Q: What does r2SCAN ΔSCF on r2SCAN+rVV10 geometries give for a surface Co atom (bonded to 9 Co, and to C of the adsorbate; 0.1 Å above the adsorbate-free surface's top heavy atom) beside reacted MgCp2 (split into C5H5Mg (on Co) and C5H5 (on Co)) on adsorbate-free Co (0001) facet (coverage = 1.19/nm2) (remark: its lab check passed, but had no case like this; other products may be lower; about the mean of a spin-split line)?
A: The Co 2p3/2 chemical shift referenced to the substrate's own Co 2p3/2 line is -0.04 eV, the Co 2p3/2 core-level shift excluding final-state screening, relative to the same line of the substrate is -0.05 eV and the screening component of the substrate-referenced cobalt 2p3/2 binding-energy shift is 0.01 eV.

Q: What does r2SCAN ΔSCF on r2SCAN+rVV10 geometries give for a surface Co atom (bonded to 5 Si, and to O of the adsorbate; 0.5 Å below the adsorbate-free surface's top heavy atom) beside reacted O3 (split into 2 × O (on Si) and O (on Co and Si)) on clean CoSi2(111) surface with Si–Co–Si trilayer termination (coverage = 0.91/nm2) (remark: its lab check passed, but had no case like this; other products may be lower)?
A: The Co 2p3/2 chemical shift referenced to the substrate's own Co 2p3/2 line is -0.44 eV, the Co 2p3/2 core-level shift excluding final-state screening, relative to the same line of the substrate is -0.23 eV and the screening component of the substrate-referenced cobalt 2p3/2 binding-energy shift is -0.21 eV.